Calculated properties

Q: What does PET-OMat-S (machine-learned potential) give for the (101̄0) surface of MgZn2-type YRu₂ (4.5 Å film)?
A: The surface energy is 1.68 J/m².

Task: estimate the HSE06 result for the (100) surface of HfTi2O (Cmmm) (6.9 Å film) (remark: doubtful: it includes the strain energy of another functional's geometry).
Answer: surface energy 2.06 J/m²